First-principles data

Calculations on orthorhombic ordered GeSe0.5S0.5 (space group No. 26) with rVV10 yield an average volume per atom of 23.6 Å^3/atom.